DFT results

formula & space group & functional & ΔHf [eV atom⁻¹] \\
\hline
Rh-Bi compound RhBi2 & Pa-3 & r²SCAN & -0.1 \\
NaCuTe (sodium copper telluride) & P4/nmm & r2SCAN+rVV10 & -0.6 \\